gas-phase abstraction Mo((CH3)3CN)2(N(CH3)2)2 + CH3 → Mo((CH3)3CN)2(CH3NCH2)(N(CH3)2) + CH4
functional: ωB97X-D3(BJ)
Hirshfeld partial charge on the Mo atom of the first product: 0.75 e
length of the newly formed C–H bond in the second product: 1.10 Å
Mayer bond order between the newly bonded C and H atoms in the second product: 1.00
Hirshfeld charge on C in the second product: -0.17 e